According to RPA, on RPBE's structures, the (100) surface of TaNiPd4Au4 in C2/m has an adsorption energy of CO in the random phase approximation of -0.38 eV.
According to r2SCAN, Ca₄Al₆O₁₂S in I4̄3m has a rigidity modulus of 31 GPa and a Young's modulus of 85 GPa.